Simulation summary

| Compound | Space group | Case | measured | Functional | Remark | Result |
|---|---|---|---|---|---|---|
| Li24RhNb7O32 | Cm | - | - | DFT-r2SCAN | - | density 4.04 g/cm³; energy above competing phases 8 meV/atom; cohesive energy 5.29 eV/atom |
| Pt7CrN16 | R-3 | - | - | DFT-r2SCAN | - | volume 9.3 Å³ per atom |
| CaPd3Au2 | P6/mmm | - | - | DFT-r2SCAN | - | adsorption energy of OOH by r2SCAN 2.36 eV; adsorption energy of OH less that of OOH by r2SCAN -3.39 eV |
| Ti5Rh6Al | Immm | neutral Rh vacancy, Rh-rich | - | DFT (LDA) | - | defect formation energy 2.58 eV |
| NaSmTe2 | R-3m | elements: metals | - | DFT-r2SCAN | - | energy of the cheapest swap of two unlike atoms 0.88 eV |
| ZnBeS2 | R3m | (11-20) surface | - | r2SCAN+rVV10 | - | ionization potential 6.35 eV |
| NdFe12B6 | R-3m | (02-21) slab | - | DFT-r2SCAN | on (02−21), next to Fe and Nd | barrier to splitting adsorbed H2O in r2SCAN 0.37 eV; transition-state energy for splitting H2O in r2SCAN -0.468 eV |
| ThMn2Si2 | I4/mmm | - | ordered moment 1.75 μB (tetragonal, for Mn) | DFT-r2SCAN | - | largest atomic moment 3.36 μB; magnetisation 0.00 T; size of the spin polarisation at Fermi level 0.00 %; lead of parallel spins over the best other order -107 meV per magnetic atom |
| AgMg2InTe4 | I-42m | antimony substituting for tellurium (Sb_Te) | - | the study of a defect (r2SCAN+rVV10, against HSE06's band edges, with one trapped carrier's self-interaction removed) | - | defect's formation energy in mid-gap, under the growth that favours it 1.26 eV |
| LiNbO3-type lead nickelate | - | - | - | r2SCAN+U, for its lowest face | - | surface energy 1.28 J/m²; ionisation energy of the face 6.55 eV |
| Mo5C2 | C2/c | dilute limit of Ag doping | - | DFT-PBEsol | - | heat of solution of Ag on Mo's site 2.02 eV; heat of solution of Ag on Mo's site at saturation 2.02 eV; change of volume by one atom of Ag on Mo's site 2.1 Å³ |
| B2 HfPd | - | - | - | DFT (LDA) | - | volume 17.2 Å³ per atom |